Simulation summary

BLYP run on AuLiS₂ (C2/m), (100) face, 6.7 Å film (remark: doubtful: it includes the strain energy of another functional's geometry) finished: surface energy σ = 0.00 J/m^2